First-principles data

At the r2SCAN+U level, Nb2O9V4 (P-3c1) shows a calculated Kane energy at the minimum direct band gap of 0.00 eV, a calculated absorption onset relative to the band gap of 0.09 eV, an optical birefringence at 589 nm of 0.099 and a n at 589 nm of 1.68.
At the r2SCAN+rVV10 level, NbO4Sn (Cm) shows a calculated Kane energy at the minimum direct band gap of 0.08 eV.